Computed values

Calculations on Si: silicon with 2 B added and 3 Si removed, structure 1c20d2 with PBEsol yield an E − E_start of 0.12 eV.